CaGa4O7 in C2/c, #15, Ru atom occupying a Ga lattice site (Ru_Ga) (site 2 of 2), 1 out of 16; r2SCAN+rVV10; net spin moment of the cell: 1 μB
wurtzstannite copper zinc tin sulfide, Cl atom occupying a S lattice site (Cl_S) (site 3 of 3), 1 out of 16; DFT-PBEsol; net spin moment of the cell: 0.980 μB; largest spin moment on one atom: 0.138 μB
FePO4 in C2221, Co substituting for Fe, 1 in 4; SCAN (remark: not the ground state); net spin moment of the cell: 19 μB; largest spin moment on one atom: 4.109 μB
CdZn7S6Se2 in P3m1, #156, neutral Zn vacancy (V_Zn) (site 4 of 7), 48-atom simulation cell; DFT-r2SCAN (remark: doubtful: the moment doesn't fit the electron count, so bands are partly filled on this k-mesh); net spin moment of the cell: 0.750 μB; largest spin moment on one atom: 0.105 μB